## Nb₄Ir₅Zn [P4/mmm, no. 123]
r²SCAN results
DOS(EF): 0.71 per eV per atom

## Ba₃YFe₂O₈ [P3̄m1, no. 164]
r2SCAN+U results
DOS(EF): 0.70 per eV per atom